DFT results

At the PBEsol level, Al4PSb3 [R3m] (remark: doubtful: the gap is so narrow that the bands may be inverted) shows an average electron effective mass of 0.13 m_0.